Simulation summary

SiH3 adlayer on the Si-terminated TiSi(210) surface (b < c < a), supercell area of 0.97 nm²; rev-vdW-DF2 (remark: at best metastable in rev-vdW-DF2); Φ at 7.2 adsorbates per nm²: 4.89 eV; Bader net charge per adsorbed species (mean) at 7.2/nm²: -0.25 e
(001)-oriented ferroelectric PbTiO3 film (P4mm) sandwiched between short-circuited TiN(001) electrodes, 17 cation planes thick, ending in TiO2, rock-salt TiN strained to fit the film, abrupt single-domain model; r2SCAN+rVV10 (remark: not checked against measurements; the electrode is strained by up to 8.1%; carriers spilled into the film in r2SCAN+rVV10, so barriers and fields reflect a pinned band edge, not the interface); thickness-direction zero-field polarization of the structure midway through the film: 79.6 μC cm⁻²
monoclinic ordered Ga0.125Al0.875N [Cm], magnesium substituting for aluminum, ordered compound, not a random alloy, Wyckoff site 2a, 4 × N at d_avg = 1.90 Å; DD-RSH-CAM (remark: this method missed its lab check on levels); emission bandwidth at room temperature for electron capture by a center of charge 0: 0.63 eV
the gas-phase dissociation BMe2(NH3)⁺ → BMe2⁺ + NH3; ωB97M-V//ωB97X-D3(BJ) (remark: not checked against measurements); dissociation energy at 0 K: 2.21 eV
gaseous Al(SiH3), name: (silyl)aluminium; binary-encounter-Bethe (BEB) theory on Hartree-Fock orbitals with an ωB97M-V threshold (remark: not checked against measurements); total electron-impact ionization cross section at 50 eV: 9.28 Å²; total electron-impact ionization cross section at 70 eV: 8.84 Å²; total electron-impact ionization cross section at 100 eV: 7.87 Å²; total electron-impact ionization cross section at 200 eV: 5.51 Å²; total electron-impact ionization cross section at 500 eV: 2.94 Å²; total electron-impact ionization cross section at 1000 eV: 1.72 Å²
CsCl-type RuAl(110) with one N adatom per surface cell, surface cell area 101 Å²; r2SCAN + Boltzmann transport (remark: this method missed its lab check on pure metals); diffuse scattering fraction 1 - p (0 for specular scattering): 0.596; resistivity increase due to surface scattering times film thickness, per surface, for thick films, averaged over the direction of current flow: 6.50 μΩ cm nm; excess resistivity × film thickness per surface, thick-film limit, for current flow along [001]: 2.24 μΩ cm nm; excess resistivity × film thickness per surface, thick-film limit, for current flow along [1-10]: 10.75 μΩ cm nm; non-specular (diffuse) scattering cross section per defect: 18.6 Å²; increase in ρt over the clean surface, normalized to 1 defect per nm²: 2.02 μΩ cm nm
amorphous InGaZnO_x (In/Ga/Zn molar ratio 1/3/2), O atom (bonded to 3 Ga; 2.74 Å from the defect) at an O vacancy holding one H (charge -1; as H on metal; the missing O was bonded to 1 In and 3 Ga; nearest metals Ga at 1.8 Å, Ga at 2.2 Å, In at 2.2 Å, Ga at 2.4 Å and Ga at 3.0 Å); HSE06 on r2SCAN geometries (remark: such values missed their lab check; a learned potential made the glass; metals trap two of the electrons, and in HSE06 such forms are almost never as stable as charge +1; includes a lasting rearrangement of the glass); ¹⁷O QCC (C_Q): 6.28 MHz
gas-phase dissociative ionization e⁻ + dmbd → CH3CCH2⁺ + CH3CCH2 + 2 e⁻, parent molecule: 2,3-dimethyl-1,3-butadiene; CCSD(T)//ωB97X-D3(BJ); thermodynamic threshold (T = 0 K): 12.23 eV
amorphous SiO2 with 4.1 OH/nm², MoOF4 adsorbed on a full inhibitor layer of (dimethylamino)trimethylsilane (bound by SiMe3(NMe2) + H* → SiC3H9* + C2H7N; 2.8 per nm²), in-plane cell area 1.45 nm², pressure of the gas 10 Pa; transition-state theory on rev-vdW-DF2//r2SCAN+rVV10 (remark: not checked against measurements; one patch of a glass that a learned potential made; the slab has a lower form; with estimated vibrations); log₁₀ of the equilibrium fractional surface coverage of the undissociated molecule at 400 °C, reactions excluded: -9.9
N on O's site in amorphous In2O3; DFT-HSE06 (remark: a learned potential made the glass; not checked against measurements, and a related check on crystals missed; the sites that gave a value needn't be typical); standard deviation over sites of the reaction energy for filling the O vacancy from ½N2 (charge 0 when empty, -1 when filled, Fermi level at the CBM): 0.36 eV; standard deviation over sites of the reaction energy for filling the O vacancy from ½N2 (charge +2 when empty, -1 when filled, Fermi level at the CBM): 0.76 eV
reaction Al(C2H5)3* → Al(C2H5)2* + C2H5* on Al/Ni-terminated NiAl(110) precovered with 6.4 Cl per nm², supercell area of 0.94 nm²; optB88-vdW//rev-vdW-DF2 (remark: the same calculation in rev-vdW-DF2 missed its lab check on clean surfaces' barriers; the layer rearranges into a higher form than its reference, and a lower one may exist; it may split as it lands; the search may have missed a lower arrangement of the layer); activation barrier relative to the adsorbed reactant: 0.23 eV
an extra Cu atom in amorphous Zr2Al2O7, charge +2, Fermi level at mid-gap, mean over cells' lowest sites; DD-PBE0 on r2SCAN geometries (remark: not checked against measurements; a learned potential made the glass; the glass settled further in some cells); dissolution energy with respect to a free Cu atom: -2.35 eV
clean (0001) facet of Ru, reaction Ru(dmbd)(CO)3 → Ru(dmbd)(CO)2* + CO* (Ru(dmbd)(CO)3 = tricarbonyl(2,3-dimethylbutadiene)ruthenium) at a full inhibitor layer of pyridine (bound by pyridine → pyridine*; 2.5 per nm²), surface cell area 1.57 nm²; optB88-vdW//r2SCAN+rVV10 (remark: not checked against measurements; other bonds change too; the inhibitors move aside, over an unknown barrier; the top may be a constrained point on the way into the layer); apparent activation energy relative to the separated reactants: 0.59 eV
Al2O3 on Al0.25Ga0.75N(0001), O atom (bonded to 2 Al at 1.69 to 1.74 Å with an angle of 130°; 3.0 Å from the defect's centre; 1.2 Å into the amorphous Al2O3 from the interface at the N face (000-1) of Al0.25Ga0.75N) at an O vacancy (charge +2; 3.9 Å into the amorphous Al2O3 from the interface at the N face (000-1) of Al0.25Ga0.75N) in a stack; DFT-HSE06 (remark: one small model of the interface; the glass has partly ordered; includes a wider rearrangement of the stack; atoms move off their sites); IAO atomic charge of oxygen in the electronic ground state: -0.94 e
amorphous In-Zn oxide (In:Zn = 1:5), metal atom (of those within 4 Å) whose 1s level changes most at an O vacancy (charge +2); r2SCAN ΔSCF (remark: not checked against measurements; a learned potential made the glass; some sites include a lasting rearrangement of the glass); Zn 2p ΔBE spread (1σ over the 7 selected sites that are Zn): 0.39 eV
initially bare Ir(111), after adsorbing 7.9 H per nm², 0.76 nm² cell; rev-vdW-DF2//r2SCAN+rVV10 (remark: r2SCAN+rVV10 missed its lab check on level shifts); Φ: 5.58 eV; ΔWF vs. unmodified surface: -0.18 eV